Simulation summary

LaY3Zn3Ga in R3m, R3m order with 25% unlike pairs / SevenNet-0 (machine-learned potential) / relative energy taking the R3m atomic ordering with 50% unlike-species pairs as zero: -0.490 meV/atom